GGA-PBEsol gives BeSe [F-43m] (in shear on (111) along [11-2], other stresses relaxed) a true shear stress at a shear strain of 42% of 8.58 GPa, a true shear stress at a shear strain of 45.5% of 8.75 GPa, a true shear stress at a shear strain of 49% of 8.78 GPa and a true shear stress at a shear strain of 50.7% of 8.72 GPa.